DFT results

| Crystal | Symmetry | Case | Method | Remark | Computed E$_{g}$ [eV] |
|---|---|---|---|---|---|
| As$_{2}$Ge$_{2}$HgP$_{2}$Zn | P1 | - | DFT (r2SCAN) | - | 0.60 |
| Al$_{2}$BiSb | I$\bar{4}$2d | (110) surface plane, 17.7 Å thick | vdW-DF2 | doubtful: the result may owe much to the strain of another method's geometry | 0.76 |